Simulation summary

- underdense amorphous InGaZnO₄ of density 4.75 g/cm³, H atom (neighbours Ga at 1.57 Å (which has 3 O), Zn at 2.08 Å (4 O); nearest O at 2.43 and 2.77 Å) at an O vacancy holding one H (charge -1; as H on metal; the missing O was bonded to 2 In, 1 Ga and 1 Zn; nearest metals Zn at 2.1 Å, Ga at 2.2 Å, In at 2.6 Å, Ga at 3.2 Å and In at 3.2 Å): HSE06 on r2SCAN geometries (remark: such values missed their lab check, which had only other elements; a learned potential made the glass; it may ionize in a larger cell; metals trap two of the electrons, and in HSE06 such forms are almost never as stable as charge +1; includes a lasting rearrangement of the glass) nuclear quadrupole coupling constant C_Q of ²H 0.083 MHz, EFG asymmetry parameter η 0.12